Formula & Theory & Remark & Result \\
\hline
single Pb adatom on monolayer MoSe$_2$ & transition-state theory on HSE06//r2SCAN+rVV10 & the same calculation in r2SCAN+rVV10 missed its lab check on barriers; the prefactor is assumed, and may be tenfold off; only a scale, as the barrier is under 3 kT & surface-diffusion hop rate per path, lowest-barrier direction, 400 °C 1.1e+12 s⁻¹ \\
single Pb adatom on monolayer MoTe$_2$ & transition-state theory on r2SCAN+rVV10 & this method missed its lab check on barriers; the prefactor is assumed, and may be tenfold off & surface-diffusion hop rate per path, lowest-barrier direction, 25 °C 5e+10 s⁻¹; surface-diffusion hop rate per path, lowest-barrier direction, 100 °C 1.6e+11 s⁻¹ \\
individual Sn atom on the (0001) surface of Re & transition-state theory on RPBE with r2SCAN+rVV10's prefactor & the same calculation in r2SCAN+rVV10 missed its lab check on barriers; only a scale, as the barrier is under 3 kT & surface-diffusion hop rate per path, lowest-barrier direction, 250 °C 1.3e+11 s⁻¹; surface-diffusion hop rate per path, lowest-barrier direction, 400 °C 2.2e+11 s⁻¹ \\
isolated W(ads) on biaxially strained Ti(0001) (ε = −3%, compressive) & transition-state theory on RPBE & not checked against measurements; functionals disagree on its spin; the clean slab's structure differs between functionals; the prefactor is assumed, and may be tenfold off & surface-diffusion hop rate per path, lowest-barrier direction, 25 °C 9e+09 s⁻¹; surface-diffusion hop rate per path, lowest-barrier direction, 100 °C 4.2e+10 s⁻¹; surface-diffusion hop rate per path, lowest-barrier direction, 250 °C 2.6e+11 s⁻¹ \\
isolated Ni(ads) on biaxially strained Ru(0001) (ε = −1.5%, compressive) & transition-state theory on RPBE with r2SCAN+rVV10's prefactor & not checked against measurements & surface-diffusion hop rate per path, lowest-barrier direction, 25 °C 1.4e+09 s⁻¹; surface-diffusion hop rate per path, lowest-barrier direction, 100 °C 6.8e+09 s⁻¹; surface-diffusion hop rate per path, lowest-barrier direction, 250 °C 4e+10 s⁻¹; surface-diffusion hop rate per path, lowest-barrier direction, 400 °C 1.1e+11 s⁻¹ \\
Sb adatom on single-layer 1T-SnS$_2$ & transition-state theory on PBEsol with r2SCAN+rVV10's prefactor & the same calculation in r2SCAN+rVV10 missed its lab check on barriers & surface-diffusion hop rate per path, lowest-barrier direction, 25 °C 2.1e+08 s⁻¹; surface-diffusion hop rate per path, lowest-barrier direction, 100 °C 1.8e+09 s⁻¹; surface-diffusion hop rate per path, lowest-barrier direction, 250 °C 2.1e+10 s⁻¹; surface-diffusion hop rate per path, lowest-barrier direction, 400 °C 8.1e+10 s⁻¹ \\
individual Au atom on the (110) surface of Al & transition-state theory on RPBE with r2SCAN+rVV10's prefactor & the same calculation in r2SCAN+rVV10 missed its lab check on barriers & surface-diffusion hop rate per path, lowest-barrier direction, 25 °C 790 s⁻¹; surface-diffusion hop rate per path, lowest-barrier direction, 100 °C 62000 s⁻¹; surface-diffusion hop rate per path, lowest-barrier direction, 250 °C 9.1e+06 s⁻¹; surface-diffusion hop rate per path, lowest-barrier direction, 400 °C 1.4e+08 s⁻¹ \\
individual Pb atom on the (111) surface of Rh & transition-state theory on PBEsol & the same calculation in r2SCAN+rVV10 missed its lab check on barriers & surface-diffusion hop rate per path, lowest-barrier direction, 25 °C 3.4e+10 s⁻¹ \\
single Ag adatom on clean InP(110) & transition-state theory on rev-vdW-DF2 with r2SCAN+rVV10's prefactor & the same calculation in r2SCAN+rVV10 missed its lab check on barriers & surface-diffusion hop rate per path, lowest-barrier direction, 25 °C 1e+09 s⁻¹; surface-diffusion hop rate per path, lowest-barrier direction, 100 °C 4.4e+09 s⁻¹; surface-diffusion hop rate per path, lowest-barrier direction, 250 °C 2.3e+10 s⁻¹; surface-diffusion hop rate per path, lowest-barrier direction, 400 °C 5.6e+10 s⁻¹ \\
a single Y adatom on Hf(0001) & transition-state theory on RPBE with PBEsol's prefactor & the same calculation in r2SCAN+rVV10 missed its lab check on barriers; the slab's magnetism may be an artefact; only a scale, as the barrier is under 3 kT & surface-diffusion hop rate per path, lowest-barrier direction, 100 °C 1.1e+11 s⁻¹; surface-diffusion hop rate per path, lowest-barrier direction, 250 °C 2.4e+11 s⁻¹; surface-diffusion hop rate per path, lowest-barrier direction, 400 °C 3.7e+11 s⁻¹ \\
a single Co adatom on fcc Co(111) & transition-state theory on RPBE & the same calculation in r2SCAN+rVV10 missed its lab check on barriers; only a scale, as the barrier is under 3 kT & surface-diffusion hop rate per path, lowest-barrier direction, 250 °C 1.5e+11 s⁻¹; surface-diffusion hop rate per path, lowest-barrier direction, 400 °C 2.9e+11 s⁻¹ \\
isolated Ru atom adsorbed on 1L-WSe$_2$ at +3% biaxial strain & transition-state theory on r2SCAN+rVV10 & this method missed its lab check on barriers & surface-diffusion hop rate per path, lowest-barrier direction, 25 °C 2.1e-05 s⁻¹; surface-diffusion hop rate per path, lowest-barrier direction, 100 °C 0.069 s⁻¹; surface-diffusion hop rate per path, lowest-barrier direction, 250 °C 730 s⁻¹; surface-diffusion hop rate per path, lowest-barrier direction, 400 °C 120000 s⁻¹ \\
a single Ru adatom on Ag(111) under 3% of biaxial tension & transition-state theory on r2SCAN+rVV10 & not checked against measurements; only a scale, as the barrier is under 3 kT & surface-diffusion hop rate per path, lowest-barrier direction, 25 °C 3.7e+11 s⁻¹; surface-diffusion hop rate per path, lowest-barrier direction, 100 °C 5.1e+11 s⁻¹; surface-diffusion hop rate per path, lowest-barrier direction, 250 °C 7.2e+11 s⁻¹; surface-diffusion hop rate per path, lowest-barrier direction, 400 °C 8.7e+11 s⁻¹ \\
Pb adatom on single-layer 1T-ZrS$_2$ & transition-state theory on PBEsol with r2SCAN+rVV10's prefactor & the same calculation in r2SCAN+rVV10 missed its lab check on barriers & surface-diffusion hop rate per path, lowest-barrier direction, 25 °C 150000 s⁻¹; surface-diffusion hop rate per path, lowest-barrier direction, 100 °C 3.9e+06 s⁻¹; surface-diffusion hop rate per path, lowest-barrier direction, 250 °C 1.6e+08 s⁻¹; surface-diffusion hop rate per path, lowest-barrier direction, 400 °C 1.3e+09 s⁻¹ \\
individual Na atom on the (111) surface of Ni & transition-state theory on r2SCAN+rVV10 & this method missed its lab check on barriers; a barrier under about 0.01 eV isn't resolved; the prefactor is assumed, and may be tenfold off; only a scale, as the barrier is under 3 kT & surface-diffusion hop rate per path, lowest-barrier direction, 25 °C 5.1e+12 s⁻¹; surface-diffusion hop rate per path, lowest-barrier direction, 100 °C 6.7e+12 s⁻¹; surface-diffusion hop rate per path, lowest-barrier direction, 250 °C 9.8e+12 s⁻¹; surface-diffusion hop rate per path, lowest-barrier direction, 400 °C 1.3e+13 s⁻¹ \\
a single Ag adatom on monolayer 1T-PtS2 & transition-state theory on rev-vdW-DF2 with r2SCAN+rVV10's prefactor & the same calculation in r2SCAN+rVV10 missed its lab check on barriers & surface-diffusion hop rate per path, lowest-barrier direction, 25 °C 1.9e+09 s⁻¹; surface-diffusion hop rate per path, lowest-barrier direction, 100 °C 7.4e+09 s⁻¹; surface-diffusion hop rate per path, lowest-barrier direction, 250 °C 3.4e+10 s⁻¹ \\
individual Si atom on the (100) surface of Ta & transition-state theory on r2SCAN+rVV10 & this method missed its lab check on barriers & surface-diffusion hop rate per path, lowest-barrier direction, 25 °C 2.5e-29 s⁻¹; surface-diffusion hop rate per path, lowest-barrier direction, 100 °C 5.5e-21 s⁻¹; surface-diffusion hop rate per path, lowest-barrier direction, 250 °C 1.8e-11 s⁻¹; surface-diffusion hop rate per path, lowest-barrier direction, 400 °C 3.3e-06 s⁻¹ \\
single cobalt adatom on the (111) surface of copper with quarter-monolayer chlorine coverage & transition-state theory on RPBE & not checked against measurements; the added element's arrangement is assumed; the prefactor is assumed, and may be tenfold off & surface-diffusion hop rate per path, lowest-barrier direction, 25 °C 1.3e+09 s⁻¹; surface-diffusion hop rate per path, lowest-barrier direction, 100 °C 9.1e+09 s⁻¹; surface-diffusion hop rate per path, lowest-barrier direction, 250 °C 8.9e+10 s⁻¹; surface-diffusion hop rate per path, lowest-barrier direction, 400 °C 3.3e+11 s⁻¹ \\
single adsorbed gallium atom on bare (0001)-oriented theta-TaN terminated by its tantalum plane & transition-state theory on RPBE with rev-vdW-DF2's prefactor & the same calculation in r2SCAN+rVV10 missed its lab check on barriers & surface-diffusion hop rate per path, lowest-barrier direction, 25 °C 1.9e+09 s⁻¹; surface-diffusion hop rate per path, lowest-barrier direction, 100 °C 8.1e+09 s⁻¹; surface-diffusion hop rate per path, lowest-barrier direction, 250 °C 4.4e+10 s⁻¹; surface-diffusion hop rate per path, lowest-barrier direction, 400 °C 1.1e+11 s⁻¹ \\
a single Ta adatom on Zr(0001) & transition-state theory on PBEsol & the same calculation in r2SCAN+rVV10 missed its lab check on barriers; the search for paths was incomplete & surface-diffusion hop rate per path, lowest-barrier direction, 25 °C 4e+08 s⁻¹; surface-diffusion hop rate per path, lowest-barrier direction, 100 °C 2e+09 s⁻¹; surface-diffusion hop rate per path, lowest-barrier direction, 250 °C 1.3e+10 s⁻¹; surface-diffusion hop rate per path, lowest-barrier direction, 400 °C 3.5e+10 s⁻¹ \\